Computed values

Task: estimate the r²SCAN+rVV10 with PBEsol's Born charges and ε∞ result for Nd/Al co-doped SrTiO3 perovskite (6 Nd replacing Sr and 6 Al replacing Ti per 8 f.u.) (one quasi-random cell, stress-free, space group Amm2, pseudocubic axes a ≤ b ≤ c, single domain at 0 K and fixed strain) (remark: this method missed its lab check; omits the quantum motion that keeps real SrTiO3 non-polar).
Answer: lowest principal static permittivity 21.2, middle principal static permittivity 31.2 and highest principal static permittivity 32.6

Q: What does HISS give for hydrogen interstitial near the interface between orthorhombic Hf0.5Zr0.5O2(100) and amorphous SiO2 (2.3 Å from interface 1 on the orthorhombic Hf0.5Zr0.5O2 side, q = +1: bonded to 1 O, q = -1: bonded to 1 Si) (remark: one site in one model; shallow levels aren't counted; its depth differs with its charge)?
A: The stable charge with the Fermi level at the VBM of orthorhombic Hf0.5Zr0.5O2 is 1 e and the stable charge with the Fermi level at the CBM of orthorhombic Hf0.5Zr0.5O2 is -1 e.

Q: What does DFT (r2SCAN) give for a regular As-As bond with an added H atom near the Al2O3/As-terminated In0.5Ga0.5As(001) interface (1.2 Å into In0.5Ga0.5As from its As-terminated (001) underside, which forms interface 2 with Al2O3) (remark: one site in one model; a lower state of another sort isn't counted; the passivant doesn't stay bonded at the defect; not checked against measurements)?
A: The passivation reaction energy (negative if exothermic) exchanging atoms with H2 molecules (Fermi level at mid-gap of In0.5Ga0.5As) is -0.39 eV.

Task: estimate the hybrid DFT (HSE06) result for an O vacancy near the interface of SiO2 on Ge(001) (2.8 Å into the amorphous SiO2 from interface 2, at a site bonded to 2 Si) (remark: one site in one model).
Answer: net spin moment (charge state +2) 0.00 μB and shortest distance across the vacancy, Si-Si (charge state +2) 4.25 Å

Task: estimate the RPBE//r²SCAN+rVV10 result for the reaction GaCl(g) + H* → GaHCl* (insertion in a surface bond) at a surface In atom on H-covered InN(0001) (H on three top atoms in four, 1.30 nm² cell) (remark: not checked against measurements).
Answer: adsorption energy before reaction (negative if bound) -0.95 eV and reaction energy (from the separated reactants to the product) -0.93 eV

Q: What does r²SCAN molecular dynamics give for the recoil ejection of SiBr3 from the surface of bare buckled-dimer Si(100)-p(2×2) + Br (10.2 nm⁻²) (SiBr3 with 1 Si-Si bond to the surface given 2.69 eV of translational energy straight out along the normal, its Si starting 1.15 Å under the highest atom, single run in a 1.18 nm² cell at 0 K)?
A: The kinetic energy of the SiBr3 along the normal (at 39.58 fs) is 2.12 eV, the kinetic energy of the SiBr3 along the normal (at 83.3 fs) is 1.27 eV and the kinetic energy of the SiBr3 along the normal (at 150.87 fs) is 0.45 eV.

Q: What does LAK on r²SCAN geometries give for Sn-doped GaP (F-43m, 6.25% of Ga sites substituted, 1.5×10²¹ cm⁻³) (neutral dopants in a periodic supercell, undoped r2SCAN lattice parameters, without SOC) (remark: the same calculation in HSE06 missed its lab check)?
A: The calculated change in the band gap (undoped host with as many electrons in jellium) is -0.001 eV.

Q: What does r²SCAN molecular dynamics give for one impact of a neutral 25 eV He atom on bare monoclinic HfO2(-111) (incident along the normal, on a line that passes 0.80 Å from O 1.2 Å below the top and 1.59 Å from Hf 1.2 Å below the top, slab at 0 K, at the moment of the greatest force on the projectile) (remark: the total energy wasn't well conserved; one trajectory, not a mean)?
A: The kinetic energy of the projectile is 4.94 eV.

Q: What does r²SCAN+rVV10 give for an isolated slab with 6 metal-atom layers built from bulk P42/nmc HfO2 in the (101) orientation (Miller indices for a 3.6 × 3.6 × 5.2 Å cell, 1×2 supercell, unpassivated, 2 Y_Hf + 1 V_O per 89 Å² cell, dopants in the surface cation layer) (remark: not checked against measurements; the doped film is only metastable)?
A: The mean change on doping in the bond vectors of cation layer 1 (counted from the face near the dopants) is 0.51 Å, the mean change on doping in the bond vectors of cation layer 2 (counted from the face near the dopants) is 0.32 Å, the mean change on doping in the bond vectors of cation layer 3 (counted from the face near the dopants) is 0.21 Å, the mean change on doping in the bond vectors of cation layer 4 (counted from the face near the dopants) is 0.14 Å, the mean change on doping in the bond vectors of cation layer 5 (counted from the face near the dopants) is 0.12 Å and the mean change on doping in the bond vectors of cation layer 6 (counted from the face near the dopants) is 0.12 Å.

Task: estimate the RPBE on rescaled r²SCAN geometries result for a single Cl atom inserted into amorphous W2N (in one cell, at the highest saddle of the easiest endless path, with nearby atoms W 2.40, W 2.47, W 2.49, N 2.57, W 2.57, N 2.62, N 2.66, W 2.71, W 2.95 Å away, without zero-point energy) (remark: not checked against measurements; the glass itself settled at a saddle, which makes this unsure; a most stable site has a host atom moved to another place, and a lower one may have been missed; for H in metallic glasses such barriers are mostly above the measured ones; a learned potential made the glass).
Answer: activation energy of diffusion 3.11 eV

Task: estimate the r²SCAN-D4//ωB97X-D3(BJ) result for the gas-phase dissociation Ti(CH2Ph)Cl3 → TiCl3 + CH2Ph (remark: not checked against measurements).
Answer: bond dissociation energy at 0 K 1.91 eV

Task: estimate the LAK with a full core hole on r²SCAN geometries result for an O atom (neighbours Zn at 1.95 Å (which has 4 O), Ga at 1.97 Å (4 O), Zn at 2.00 Å (4 O), Ga at 2.01 Å (4 O); 2.06 Å from the defect) at an O vacancy (charge +2; the missing O was bonded to 1 Ga and 2 Zn; nearest metals Ga at 1.8 Å, Zn at 2.1 Å, Zn at 2.2 Å, Ga at 3.2 Å and Zn at 3.5 Å) in amorphous Ga-Zn-O with Ga:Zn = 1:1 (1 eV broadening, energies calibrated against the measured ZnO peak) (remark: such values missed their lab check; a learned potential made the glass).
Answer: onset of the O K-edge absorption (where the cross-section reaches 0.25 Mb) 533.00 eV, centroid of the O K-edge absorption (over 528 to 548 eV) 538.43 eV, peak energy of the O K-edge absorption (1st of 3 peaks) 534.2 eV, peak energy of the O K-edge absorption (2nd of 3 peaks) 536.5 eV and peak energy of the O K-edge absorption (3rd of 3 peaks) 546.0 eV

Q: What does DFT (r2SCAN) give for a Si dangling bond (backed by three O) with added NH2 near the interface of SiO2 on Si0.5Ge0.5(001) strained to Si (3.2 Å into the amorphous SiO2 from interface 2) (remark: one site in one model; its depth differs with its charge; this method missed its lab check)?
A: The N-H bond length (charge state 0) is 1.008 Å, the harmonic N-H stretch wavenumber (charge state 0) is 3602 cm-1, the anharmonic N-H stretch wavenumber (charge state 0) is 3456 cm-1, the harmonic N-D stretch wavenumber (charge state 0) is 2632 cm-1 and the anharmonic N-D stretch wavenumber (charge state 0) is 2554 cm-1.

Task: estimate the LAK on r²SCAN geometries result for wurtzite CdSe (P63mc) with Ga on 6.25% of the Cd sites (1.1×10²¹ cm⁻³) (periodic array of neutral dopants, at the undoped r2SCAN+rVV10 lattice, no spin-orbit coupling) (remark: not checked against measurements; the mass is rough, as the band is strongly mixed).
Answer: band velocity relative to the undoped band's (corrected for the array's band folding, at the Fermi surface) 0.98

Task: estimate the optB86b-vdW on r²SCAN geometries result for Zn migration by the vacancy mechanism in RhAl (Pm-3m) (on Rh's site, paired with a vacancy of Rh) (remark: not checked against measurements; an upper bound; activation energies built on it missed their lab check).
Answer: migration barrier (in all three dimensions) 3.32 eV and top of the highest hop in which the guest moves (above the lowest guest-vacancy pair) 1.14 eV

Task: estimate the LAK on r²SCAN geometries result for an O atom (bonded to 1 In, 1 Ga and 2 Zn; 3.99 Å from the defect) at interstitial H (charge +1; as a hydroxyl; nearest metals In at 2.4 Å, Zn at 2.4 Å, Zn at 2.5 Å, Zn at 2.6 Å and Zn at 2.7 Å) in a-InGaZnO (In:Ga:Zn = 2:1:3) (remark: such values missed their lab check; a learned potential made the glass).
Answer: quadrupole coupling C_Q of ¹⁷O 2.26 MHz